At the r2SCAN+rVV10//rev-vdW-DF2 level, the reaction Rh(acac)* + H* → Rh* + Hacac* on Rh(111) (Hacac: acetylacetone (enol), acac: acetylacetonate) (remark: the same calculation in rev-vdW-DF2 missed its lab check; the saddle is only one stage's, and another may be higher; DFT didn't follow the whole path; the slab's lower magnetic state isn't used) shows an activation barrier from the separately adsorbed reactants of 1.26 eV.